DFT results

rhombohedral Mg<sub>2</sub>Pt<sub>3</sub>Ga<sub>2</sub> [R-3m, no. 166] by r2SCAN meta-GGA => real part of the dielectric constant at a wavelength of 633 nm -4.2, imaginary dielectric function ε<sub>2</sub>(633 nm) 22
tetragonal ordered Hf<sub>0.5</sub>Zr<sub>0.5</sub>Al<sub>3</sub> [I4mm, no. 107] by r2SCAN meta-GGA => real part of the dielectric constant at a wavelength of 633 nm 1.7, imaginary dielectric function ε<sub>2</sub>(633 nm) 32
LaIrGe [P213] by r2SCAN meta-GGA => real part of the dielectric constant at a wavelength of 633 nm 3.9, imaginary dielectric function ε<sub>2</sub>(633 nm) 20
hexagonal SrAg<sub>4</sub>In<sub>6</sub> [P-6m2, no. 187] by r2SCAN meta-GGA => real part of the dielectric constant at a wavelength of 633 nm -20, imaginary dielectric function ε<sub>2</sub>(633 nm) 21
triclinic NiCu<sub>2</sub>Zn<sub>9</sub> [P-1, no. 2] by r2SCAN meta-GGA => real part of the dielectric constant at a wavelength of 633 nm -15, imaginary dielectric function ε<sub>2</sub>(633 nm) 25
hexagonal Y<sub>3</sub>Ni<sub>2</sub>PdAl<sub>3</sub> [P-62m, no. 189] by r2SCAN meta-GGA => real part of the dielectric constant at a wavelength of 633 nm 1.4, imaginary dielectric function ε<sub>2</sub>(633 nm) 18
tetragonal Fe<sub>6</sub>Co<sub>2</sub>N [I4/mmm, no. 139] by r2SCAN meta-GGA => real part of the dielectric constant at a wavelength of 633 nm 0.44, imaginary dielectric function ε<sub>2</sub>(633 nm) 23
ScIr5 [Cmmm] by r2SCAN meta-GGA => real part of the dielectric constant at a wavelength of 633 nm -3.9, imaginary dielectric function ε<sub>2</sub>(633 nm) 41
cubic Ra<sub>2</sub>SrRuO<sub>6</sub> [Fm-3m, no. 225] by r2SCAN meta-GGA => real part of the dielectric constant at a wavelength of 633 nm 6.1, imaginary dielectric function ε<sub>2</sub>(633 nm) 3.0
monoclinic SnSbTe<sub>4</sub> [C2/m, no. 12] by r2SCAN+rVV10 => real part of the dielectric constant at a wavelength of 633 nm -3.5, imaginary dielectric function ε<sub>2</sub>(633 nm) 14
LaRhAl4 [Pmma] by r2SCAN meta-GGA => real part of the dielectric constant at a wavelength of 633 nm 3.7, imaginary dielectric function ε<sub>2</sub>(633 nm) 30
tetragonal ordered Mg<sub>2.5</sub>Zn<sub>0.5</sub>Ag<sub>2</sub> [P4/mmm, no. 123] by r2SCAN meta-GGA => real part of the dielectric constant at a wavelength of 633 nm -22, imaginary dielectric function ε<sub>2</sub>(633 nm) 17
Hf3ZrCN3 [Pm-3m] by r2SCAN meta-GGA => real part of the dielectric constant at a wavelength of 633 nm -10, imaginary dielectric function ε<sub>2</sub>(633 nm) 3.0
USb [R-3m] by r2SCAN+rVV10 => real part of the dielectric constant at a wavelength of 633 nm 7.0, imaginary dielectric function ε<sub>2</sub>(633 nm) 11
cubic BaPd<sub>3</sub>O<sub>4</sub> [Pm-3n, no. 223] by r2SCAN meta-GGA => real part of the dielectric constant at a wavelength of 633 nm 2.4, imaginary dielectric function ε<sub>2</sub>(633 nm) 7.2
monoclinic Cu<sub>5</sub>Ge [C2/m, no. 12] by r2SCAN meta-GGA => real part of the dielectric constant at a wavelength of 633 nm -11, imaginary dielectric function ε<sub>2</sub>(633 nm) 12